Computed values

We ran RPBE on the Σ13 (510)[001] symmetric tilt grain boundary in CsCl-type NiAl (remark: not checked against measurements) and found that its γGB is 0.951 J m⁻².

When the reaction Si2H6* → SiH3SiH2* + H* on Si-terminated CoSi2(111) precovered with 6.3 CH2CHCH2 per nm² (supercell area of 1.12 nm²) is calculated with RPBE//rev-vdW-DF2 (remark: the surface itself rearranges; the layer rearranges into a higher form than its reference, and a lower one may exist; the search may have missed a lower arrangement of the layer; the barrier may be too low, as DFT didn't follow the whole path; a lower path may have been missed), the reverse barrier referenced to the products adsorbed separately is 1.06 eV.